Q: What does rev-vdW-DF2//r²SCAN+rVV10 give for the etch step (*O)2SiF2 + HCl(g) + NH3(g) → (*O)SiClF2 + *OH + NH3(g) (HCl breaking the Si-O back bond, with NH3 as the proton's relay) on hydroxylated α-quartz SiO$_{2}$(0001) (9.7 geminal silanols/nm²) (lateral cell size: 1.44 nm²) (remark: not checked against measurements; a proton is already shared or passed in the adsorbed state)?
A: The simultaneous adsorption energy of both reactant molecules (below zero when bound) is -1.51 eV.